PBE gives the titanium hafnium sulfide TiHfS4 (F222) an average volume per atom of 22.3 Å³/atom.